Calculated properties

When an O atom (bonded to 2 In, 1 Ga and 1 Zn at 1.87 to 2.39 Å) in amorphous 2:1:3 indium-gallium-zinc oxide (pristine, quenched model 3) is calculated with r²SCAN (remark: such values missed their lab check; a learned potential made the glass), the quadrupole coupling C_Q of ¹⁷O is 2.84 MHz and the field-gradient asymmetry η is 0.59.